SnPb4Se2Te3 in I4mm was studied in GGA-PBEsol (remark: without LO-TO splitting), where its highest optical phonon frequency at Γ equals 130 cm-1.

TaW6Mo in P4/mmm was studied in SevenNet-0 (machine-learned potential) (remark: without LO-TO splitting), where its highest optical phonon frequency at Γ equals 161 cm-1.

Within PET-OMat-S (machine-learned potential), Ti2WRu4Co in C2/m (remark: without LO-TO splitting) is found to have a highest optical phonon frequency at Γ of 286 cm-1.

Within GGA-PBEsol, AlB2-type vanadium diboride (-2.4% biaxial strain in the (0001) plane) (remark: without LO-TO splitting) is found to have a highest optical phonon frequency at Γ of 1039 cm-1.